Simulation summary

Q: What does transition-state theory on r²SCAN+rVV10 (no better than guessing on published processes) give for the initial uptake of tetrakis(tert-butoxo)hafnium after the inhibitor bis(dimethylamino)dimethylsilane (100 Pa; a layer with a one-molecule gap in each cell wherever it stays) on bare Cu(111) vs. a-SiO₂ (4.1 OH/nm²) (precursor pressure at the surface 10 Pa) (remark: this method missed its lab check on sticking probabilities; first steps on ideal surfaces, not a film's selectivity; one patch of a glass that a learned potential made; the slab has a lower form; this approach missed its lab check on selectivity; uptake on SiO2 may be too high)?
A: The log10 of the ratio of the uptake rate on Cu(111) to that on SiO₂ at 150 °C is 4.0 and the log10 of the ratio of the uptake rate on Cu(111) to that on SiO₂ at 250 °C is 4.0.